Computed values

1. VTaN₂ (P3̄m1): MACE-MPA-0 (machine-learned potential) bulk modulus 273 GPa
2. SrCa₃O₄ (R3̄m): GGA-PBEsol volume 14.4 Å³ per atom
3. ZnGeN2 (P3m1): PBE+D3(BJ) (remark: doubtful: it includes the strain energy of another functional's geometry) energy relative to the Pna21 structure 196.4 meV/atom
4. In₃GaP₂As₂ (Cm): PBE+D3(BJ) calculated smallest direct gap 0.234 eV